With DFT-HSE06, we obtain for the (001) surface of rock-salt CsBr (Fm-3m) (7.2 Å film) an electron affinity (EA) of 1.08 eV.
Calculations on a neutral Zr vacancy (site 2 of 2) in ordered Hf0.25Zr0.75O2 (Amm2, orthorhombic) (cell size N_atoms = 24) with DFT-PBEsol yield a theoretical max. energy gap near EF of 3.380 eV and a theoretical occupied-unoccupied gap of 0.000 eV.
With SevenNet-0 (machine-learned potential), we obtain for a neutral Cr vacancy in potassium chromium disulfide (R-3m, rhombohedral) (28-atom supercell, elemental reference states) a formation enthalpy of 3.34 eV.
With r²SCAN+rVV10, we obtain for a sheet of LaBiO2I2 (P4mm) (1 layer) an energy of cleavage of 0.28 J/m^2.